First-principles data

Na5O5V (Pbcm, #57), (111) face, terminated by half a layer of Na4O2 over 2 Na, from the bulk band edges
functional: r2SCAN
electron affinity (EA): 0.94 eV

Ca3Ga2P4 (C2/c, #15)
functional: r2SCAN
V/N: 22.3 Å³ per atom

ordered Mg0.5Zn0.5Te (I-42d, #122), point defect V_Te
functional: HSE06
remark: further charges may be stable
transition level (+2/0) above E_v: 1.42 eV
transition level (+2/0) below E_c: 1.37 eV
transition level (0/−2) above E_v: 2.16 eV
transition level (0/−2) below E_c: 0.63 eV

Ag2HgS4Si (Pmn21, #31), point defect S_Hg, in the growth that favours it most
functional: r2SCAN with HSE06 band edges
remark: further charges may be stable
defect formation energy with E_F halfway between the VBM and CBM: 1.33 eV

AgAlCd2Te4 (I-42m, #121), point defect V_Cd
functional: r2SCAN+rVV10 with HSE06 band edges
remark: further charges may be stable
acceptor level (0/−1) above E_v: 0.21 eV
acceptor level (0/−1) below E_c: 1.61 eV
double acceptor level (−1/−2) above E_v: 0.40 eV
double acceptor level (−1/−2) below E_c: 1.42 eV

Ge2LaMgPd2 (P-3m1, #164), (10-12) face, terminated by Ge over LaMgPd2
functional: r2SCAN
outward relaxation of surface Ge atoms relative to the slab center: -0.09 Å

Cu3Sb4Y3 (I-43d, #220), (100) face, terminated by half a layer of Y2Cu2 over 2 Sb, from the bulk band edges
functional: r2SCAN
electron affinity (EA): 3.58 eV

HgCd7Te8 (F-43m), Te on Cd's site, site 24g at 0.0 0.25 0.25
functional: r2SCAN+rVV10 with HSE06 band edges
remark: further charges may be stable
unpaired electron number in the q = +2 state: 0.00
unpaired electron number in the q = +1 state: 1
unpaired electron number in the q = 0 state: 0.00

In2Se2S (I41md), (101) surface, ending in half a plane of In over 3 Se
functional: r2SCAN+rVV10
vacuum work function: 4.55 eV

GaAlSb2 (P-4m2), (112) surface, ending in GaAlSb2 over GaAlSb2, from the bulk band edges
functional: r2SCAN+rVV10
electron affinity (EA): 4.12 eV

I3Sc (R-3, #148), vanadium at the Sc position
functional: r2SCAN+rVV10 with HSE06 band edges
free-to-bound emission linewidth at 300 K (electron capture in charge state 0): 0.29 eV

Ba2Pd3AuSb4 (P-4m2), (112) surface, ending in PdSb over Ba2PdAuSb2
functional: r2SCAN+rVV10
vacuum work function: 3.85 eV